{"compound": "YLuO3 (yttrium lutetium oxide)", "space_group": "R-3, No. 148", "system": "(0001) surface plane, slab thickness = 9.9 Å", "method": "r2SCAN+SOC", "IP [eV]": 3.4}
{"compound": "intermetallic Nb3Au", "space_group": "P4/mmm, No. 123", "system": "(110) surface plane, slab thickness = 9.5 Å", "method": "PET-OMAD-S (machine-learned potential)", "surface energy σ [J/m²]": 2.0}